crystal; case; functional; result
Si(100)(2×1) with H–Si–Si–H dimers after taking up 1.7 × 10¹⁴ HCl/cm²; recoil ejection of Cl from the surface, outermost Cl atom with 1 Cl-Si bond to the surface, recoil along the outward surface normal, 1.18 nm² cell, 0 K; r²SCAN; "r(Cl–Si) of the bond to the substrate prior to the kick 2.08 Å; pre-recoil Bader charge Q_B of the Cl that receives the kick -0.75 e"
alpha-cristobalite SiO₂ (101) (chlorine coverage: 4.9 atoms/nm²); recoil ejection of Cl from the surface, outermost Cl atom with 1 Cl-Si bond to the surface, recoil along the outward surface normal, 1.63 nm² cell, 0 K; r²SCAN; "r(Cl–Si) of the bond to the substrate prior to the kick 2.01 Å; pre-recoil Bader charge Q_B of the Cl that receives the kick -0.75 e; average QTAIM charge of the Si atoms directly bonded to it before the impulse 3.17 e"
β-Si3N4(0001) with 6.0 Cl and 6.0 NH per nm²; recoil ejection of Cl from the surface, kick along the outward normal to the Cl atom, which has 1 Cl-Si bond to the surface and is outermost, 1.50 nm² cell at 0 K; r²SCAN; "r(Cl–Si) of the bond to the substrate prior to the kick 2.07 Å; pre-recoil Bader charge Q_B of the Cl that receives the kick -0.76 e; average QTAIM charge of the Si atoms directly bonded to it before the impulse 3.04 e"